HSE06 on r2SCAN geometries predicts that a Ga atom (bonded to 6 O; to 5 O without the defect; 2.05 Å from the defect) at an O vacancy (charge +2; the missing O was bonded to 1 In, 2 Ga and 1 Zn; nearest metals In at 2.0 Å, Ga at 2.0 Å, Zn at 2.2 Å, Ga at 2.4 Å and Ga at 3.4 Å) in amorphous In-Ga-Zn oxide (In:Ga:Zn = 2:3:1) (remark: such values missed their lab check; a learned potential made the glass; includes a lasting rearrangement of the glass) has a ⁷¹Ga C_Q of 11.1 MHz.

DD-r2SCAN gives Li on Ga's site next to Sn on Ga's site in beta-Ga2O3 in C2/m (in its lowest form at each charge) (remark: not checked against measurements) a V_rel (q = -1, EF = VBM) of 8.2 Å³, a relaxation volume in charge state -1 with the Fermi level at the conduction band minimum of 1.0 Å³, a dΔE_f/dε for (001) in-plane biaxial strain (positive in tension), q = -1, εF = 0 at the VBM of -135 meV/% and a formation energy strain slope, uniaxial tension ∥ [100], q = -1, EF − E_VBM = 0 of -30 meV/%.